Li6CeU2N6 (P-3); DFT-r2SCAN; mean Bader basin volume (Li) 3.2 Å³; mean Bader basin volume (Ce) 18.5 Å³; mean Bader basin volume (U) 17.2 Å³; mean Bader basin volume (N) 18.0 Å³
Nb3CSe3 (P21/m); DFT-r2SCAN; unscreened plasma energy of free electrons 2.42 eV; least unscreened plasma energy over polarisations 1.30 eV; lowest plasmon 21.46 eV; sunlight absorbed by an opaque piece 51 %; daylight through a 10 nm film 31 %; width of hyperbolic range 0.00 eV